Simulation summary

r2SCAN+rVV10 predicts that an isolated slab with 6 metal-atom layers built from bulk antipolar Pbca Hf₀.₅Zr₀.₅O₂ in the (100) orientation (1 NH₃ adsorbed on each side of the slab per 27 Å² cell, Hf and Zr on alternating planes, indexed to a 10.0 × 5.2 × 5.1 Å bulk cell) (remark: not checked against measurements; sensitive to the arrangement of H; the k-mesh can miss a band edge) has an energy from the valence band maximum to the vacuum level (average of both surfaces) of 5.44 eV, a χ (mean of both faces) of 1.19 eV and a calculated band gap Eg (counting any surface states) of 4.2 eV.